## HgP2 (space group Cm), Sb-on-P substitution (site 2 of 2), 1 in every 24 substituted
r2SCAN+D3(BJ) results
energy of substitution: 0.39 eV